Computed values

r2SCAN gives Al/AlGaSb2(110) a specific interface energy γ_i of 0.95 J/m².